First-principles data

1. CaLa2Se4 (calcium lanthanum selenide) in I-42d, no. 122: r2SCAN meta-GGA lattice constant a 9.032 Å, lattice constant c 9.117 Å
2. Na3VTe4 (sodium vanadium telluride) in R3m, no. 160: PET-MAD-S 1.6 (machine-learned potential) volume 30.7 Å³/atom
3. HfAsP(100) surface in P4/nmm, no. 129, 3.6-Å-thick slab: HSE06 hybrid DFT ionization potential 5.40 eV
4. Sc-Ag-Ga compound Sc2Ag3Ga2 in C2/m, no. 12, Si dopant on a Ga site, 1 out of 8: PET-OMat-S (machine-learned potential) substitution energy -0.07 eV